Co14Al [P42/mnm]
functional: r²SCAN with spin–orbit coupling
m_orb(Al) for M ∥ c: -0.003 Bohr magnetons

Fe2Ni6Pt [C2/m]
functional: r²SCAN with spin–orbit coupling
orbital moment μL of Fe for b-axis magnetisation: 0.059 Bohr magnetons
orbital moment μL of Pt for b-axis magnetisation: 0.109 Bohr magnetons
orbital moment μL of Fe for spins parallel to [0.46 0 1]: 0.057 Bohr magnetons
orbital moment μL of Pt for spins parallel to [0.46 0 1]: 0.117 Bohr magnetons

lanthanum ferrite (LaFeO3) [Imma]
functional: r²SCAN with spin–orbit coupling
m_orb(Fe) for M ∥ c: 0.018 Bohr magnetons
orbital moment μL of Fe for b-axis magnetisation: 0.017 Bohr magnetons

MnPt9Sb2 [P4/mmm]
functional: r²SCAN with spin–orbit coupling
m_orb(Mn) for M ∥ c: 0.030 Bohr magnetons
m_orb(Sb) for M ∥ c: 0.000 Bohr magnetons
μ_orb of Mn (spins ∥ a): 0.028 Bohr magnetons
μ_orb of Sb (spins ∥ a): 0.003 Bohr magnetons